DFT results

When Te₃MoO₁₂ (#148) (+1% (0001) biaxial strain, out-of-plane dimension fixed) is calculated with PBE (remark: doubtful), the hole mass (harmonic mean over directions) is 6.512 m_e and the energy relative to the unstrained cell is 1.515 meV/atom.
When VPdNi (#44) is calculated with PBE, the density of states within about 0.2 eV of the Fermi level is 0.923 states/eV per atom and the mean Fermi velocity is 3.265 10⁵ m/s.
When Sr₂PbMoO₆ (#225) (at p = 4.5 GPa) is calculated with PBEsol, the computed smallest direct gap is 0.358 eV.
We ran PBEsol on Co₄FePt₃ (#139) and found that its net magnetic moment is 1.35 μB per atom.